DFT results

RPBE run on (001)-oriented Co3Ga4 surface (I-4m2) (remark: on the first side of (001), nearest to Ga, at a higher saddle than the lowest, with the bond at 0.86 Å) finished: H2 dissociation TS energy (RPBE) = 0.36 eV